When O48 Pb15 Te1 Zr16 (P1, No. 1) is calculated with a calculation of effective masses (r2SCAN on HSE06's structure, without spin-orbit coupling), the energy separation between the VBM and the opposite-spin valence band edge is 0.00 eV.